Compound, Case, Method, Remark, Oxygen–oxygen bond length [Å], "Maximum harmonic wavenumber ν̃_max of the defect atoms, host held fixed [1/cm]", Mean QTAIM charge of those O atoms [e]
an interstitial O2 molecule in amorphous InGaZnO4 of low density (5.24 g/cm³), "charge 0, as a triplet O2 molecule, with O bonded to no metal, and O bonded to Zn at 2.40 Å", r2SCAN meta-GGA, a learned potential made the glass, 1.213, 1530, -0.04
O₂ molecule at an interstitial site in amorphous InGaZnO with an In:Ga:Zn ratio of 3:2:1, "charge -2, as a peroxide ion, with O bonded to Ga at 2.13 Å, In at 2.29 Å, and O bonded to In at 2.20 Å, In at 2.25 Å, In at 2.40 Å", r2SCAN meta-GGA, a learned potential made the glass, 1.474, 866, -0.70